DFT results

Formula, Symmetry, Functional, Average distance from Ni to its 4 nearest neighbors [Å]
Rh₂NiScB₂, Cccm, r²SCAN, 2.126